Computed values

Q: What does GGA-PBE give for a (100)-oriented surface of In2GaN3 (I-4m2) (slab thickness = 5.2 Å)?
A: The mean distance to the nearest neighbour is 2.033 Å, the distance between the film's outermost nuclei is 3.679 Å and the shortest distance between two atoms is 1.922 Å.

Q: What does GGA-PBEsol give for the neutral point defect H_i in tetragonal strontium carbide (I4/mmm) (24-site supercell)?
A: The computed widest gap near the Fermi level is 1.474 eV and the computed gap between filled and empty levels is 0.000 eV.

Task: estimate the r²SCAN result for the neutral point defect v_H (site 2 of 2) in H4NF (P6_3mc) (36-site supercell).
Answer: net spin moment of the cell 1.001 μB

Task: estimate the GGA-PBE result for layered LiTiO2.
Answer: density of states within about 0.4 eV of the Fermi level 0.405 states/eV per atom